Simulation summary

Formula  Space group  System  Theory  Remark  Result  expt.
δ-AuSn  -  -  r2SCAN  -  lattice constant a 4.357 Å; lattice constant c 5.595 Å; density 11.39 g/cm³; mean distance to the nearest neighbour 2.838 Å  a = 4.323, c = 5.523 Å (NiAs (B8) type, powder, X-ray diffraction), density = 11.6 g/cm³ (NiAs type)
rhombohedral BaMg$_{2}$Au  R3m  -  WC  -  calculated band gap 0.00 eV  -
tetragonal Ti$_{4}$ZrN$_{4}$  I4/m  biaxially strained by -4.5% in the (001) plane, cell otherwise fixed  PBEsol  -  calculated band gap 0.00 eV  -
monoclinic La$_{3}$BiSe$_{3}$  C2/m  -  r2SCAN  without LO-TO splitting  highest zone-center phonon frequency 207 cm⁻¹  -
monoclinic Li$_{2}$MgSnSe$_{4}$  P2/m  -  PET-OMAD-S+D3(BJ) (machine-learned potential)  -  shear modulus (Hill average) 35.12 GPa; Young's modulus (Hill average) 85.05 GPa; Poisson's ratio (Hill average) 0.211; longitudinal speed of sound in a polycrystal 4.336 km/s; transverse speed of sound in a polycrystal 2.625 km/s; elastic Debye temperature 322.3 K  -
LiAgNb2O6  R3  -  HSE06  -  formation energy -2.28 eV per atom  -
ZnSnSSe  Cm  -  PBEsol  -  lowest optical phonon at the zone centre (negative if imaginary) 40.18 cm⁻¹; mean electronic relative permittivity 8.578; long-wavelength refractive index (mean over directions) 2.929  -
trigonal AuSnSb  P3m1  -  vdW-DF-cx  -  elastic constant C13 67.73 GPa; elastic constant C33 85.35 GPa; elastic constant C44 40.79 GPa; Poisson's ratio (Hill average) 0.393; longitudinal speed of sound in a polycrystal 3.060 km/s; transverse speed of sound in a polycrystal 1.286 km/s  -
trigonal ordered Mg$_{0.125}$Cd$_{0.5}$Hg$_{0.375}$Se  P3m1  -  r2SCAN  -  density 6.151 g/cm³; mean distance to the nearest neighbour 2.648 Å; lattice constant a 4.339 Å; lattice constant c 28.27 Å; mean distance from the Se site to its 4 nearest neighbours 2.655 Å  -
hexagonal Zr$_{6}$NiIn$_{2}$  P$\bar{6}$2m  -  LDA  -  calculated band gap 0.00 eV  -
TaRhPb  F-43m  -  RPA@r²SCAN  -  formation energy -0.15 eV per atom  -
rhombohedral Sn$_{2}$Pb$_{3}$Se$_{2}$Te$_{3}$  R3m  uniaxially strained by -2.4% along [1$\bar{1}$00]  PBEsol0  -  calculated smallest direct gap 0.908 eV  -